## Ru2Si (space group Pnma), Ru lattice sites left vacant at random, concentration 9% on the ruthenium sublattice, 6.2 per 100 sites overall
DFT-PBEsol results
density: 9.32 g/cm³
volume change from the perfect crystal with as many sites (uncertain by 0.5 points or more): -2.4 %

## nitrogen atom replacing sulfur in a free-standing 2H-MoS2 monolayer
hybrid DFT (HSE06) results
remark: not checked against measurements
formation energy when neutral (from N2 gas and α-S): 2.27 eV

## regular Si-O bond near the interface of orthorhombic Hf0.5Zr0.5O2(100) on amorphous SiO2, 0.6 Å into the amorphous SiO2 from interface 1, total charge 0, reaction: Si-O + H2 → Si-H + H-O
r2SCAN+rVV10 results
remark: one path at one site in one model; may include a change elsewhere in the stack; not checked against measurements
energy of the initial state relative to the neutral site alone and H2 in the gas: -0.16 eV
energy of the transition state relative to the neutral site alone and H2 in the gas: 2.62 eV
energy of the final state relative to the neutral site alone and H2 in the gas: 2.05 eV

## amorphous In-Ga-O with In:Ga = 1:1, In atom (bonded to 5 O at 2.07 to 2.20 Å), defect-free, melt-quenched sample 2
LAK on r2SCAN geometries results
remark: such values missed their lab check, which had only other elements; a learned potential made the glass
quadrupole coupling C_Q of ¹¹⁵In: 161 MHz

## clean NiSi(010) slab (Miller indices referred to the Pnma cell with b shortest), I atom (bonded to Si of the surface) of reacted HI (split into I (on Si) and H (on Si)), areal coverage of 0.89 per square nanometer
RPBE ΔSCF on r2SCAN+rVV10 geometries results
remark: its lab check passed, but had no case like this; the thin slab distorts; the surface is metastable, as it has a lower form; other products may be lower
core-level I 3d5/2 binding energy (from the Fermi level, calibrated to one measured line): 619.26 eV

## CH3C(CH3)NCCH3 adsorbed on Si-terminated CoSi2(111)
rev-vdW-DF2 results
net Bader charge on the adsorbate: -0.97 e
work function change on adsorption (one adsorbate per 1.12 nm²): -1.30 eV
highest harmonic wavenumber of the adsorbate: 3029 cm-1

## amorphous In-Zn-O with In:Zn = 5:1, O atom (bonded to 1 In and 2 Zn; 2.65 Å from the defect) at interstitial H (charge -1; as a hydroxyl; nearest metals Zn at 2.4 Å, Zn at 2.5 Å, In at 2.7 Å, In at 2.7 Å and In at 3.5 Å)
DFT (r2SCAN) results
remark: not checked against measurements; a learned potential made the glass; it may ionize in a larger cell; metals trap two of the electrons, and in HSE06 such forms are almost never as stable as charge +1; includes a lasting rearrangement of the glass; without the cell's charged background, about 0.2 eV higher per unit of positive charge; with the core hole its sign may differ
initial-state O 1s binding-energy shift (relative to its element's mean in the defect-free film): -0.28 eV
initial-state O 1s binding-energy shift (relative to the same atom without the defect): 0.14 eV

## the gas-phase dissociative ionization e⁻ + nPrSH → CH3CH2CH2S + H⁺ + 2 e⁻, parent molecule: 1-propanethiol
B2GP-PLYP-D3(BJ)//ωB97X-D3(BJ) results
remark: not checked against measurements
thermochemical threshold energy at 0 K: 17.13 eV